First-principles data

| Compound | System | Theory | Shortest Cl-F distance (center to ligand) [Å] | Longest Cl-F distance (center to ligand) [Å] | Smallest F-Cl-F angle [degrees] | Largest F-Cl-F angle [degrees] |
|---|---|---|---|---|---|---|
| gaseous ClF3⁻ | doublet, anion of: chlorine trifluoride | ωB97X-D3(BJ) | 1.795 | 2.161 | 91 | 178 |